WMoS2Se2 (Pm), -1.5% biaxial (001) strain at constant perpendicular cell length; PET-OMat-S+D3(BJ) (machine-learned potential); E(ε) − E(0) 6.500 meV per atom; mean in-plane stress (negative in compression) -3.841 GPa
V4CN3 (P3m1), -1.5% uniaxial strain along [11-20]; MACE-MPA-0 (machine-learned potential) (remark: doubtful: it relaxed to a cell whose proportions differ from the given one's by over 8%); E(ε) − E(0) 0.439 meV per atom; stress along the uniaxial loading direction (positive for tension) -0.910 GPa
Ba2TiSnO6 (P4/mmm), biaxially strained by -2% in the (001) plane; rigid-ion Morse (force field); E(ε) − E(0) 9.389 meV per atom; mean in-plane stress (negative in compression) -5.816 GPa
BSb, isolated sheet, biaxial strain ε∥ = +3.6%; PET-MAD-S 1.6 (machine-learned potential); E(ε) − E(0) 58.88 meV per atom; average in-plane stress (tensile positive) 3.990 N/m
SnPt2S2Te3Se, isolated sheet, uniaxial ε = +1.2% along the shortest lattice translation; r2SCAN+rVV10; E(ε) − E(0) 1.268 meV per atom; uniaxial stress (tension positive) 0.842 N/m
Zr2N2ClBr (Pmm2), +1.6% biaxial (001) strain at constant perpendicular cell length; MACE-MPA-0+D3(BJ) (machine-learned potential); E(ε) − E(0) 6.466 meV per atom; mean in-plane stress (negative in compression) 3.029 GPa
Ti2Nb3Mo3 (Pmm2), biaxially strained by +2.4% in the (010) plane; PET-MAD-S 1.6 (machine-learned potential); E(ε) − E(0) 9.636 meV per atom; mean in-plane stress (negative in compression) 3.777 GPa
Ruddlesden-Popper La2CoO4 (I4/mmm), biaxially strained by -2% in the (110) plane; MACE-MPA-0 (machine-learned potential); E(ε) − E(0) 7.723 meV per atom; mean in-plane stress (negative in compression) -4.630 GPa
hexagonal Cr2N, biaxially strained by -0.75% in the (0001) plane; PET-OMAD-S (machine-learned potential); E(ε) − E(0) 1.091 meV per atom; mean in-plane stress (negative in compression) -2.593 GPa
PdNiSi2 (P2_1/m), +4.5% biaxial (001) strain at constant perpendicular cell length; PET-OMat-S (machine-learned potential); E(ε) − E(0) 51.89 meV per atom; mean in-plane stress (negative in compression) 12.21 GPa
CoNiSi2 (Pmc2_1), biaxially strained by +3% in the (010) plane; PET-OMAD-S (machine-learned potential); E(ε) − E(0) 18.20 meV per atom; mean in-plane stress (negative in compression) 8.051 GPa
Zr4SSe7, sheet, +1.5% biaxial strain in its plane; PBE; E(ε) − E(0) 4.443 meV per atom; average in-plane stress (tensile positive) 1.110 N/m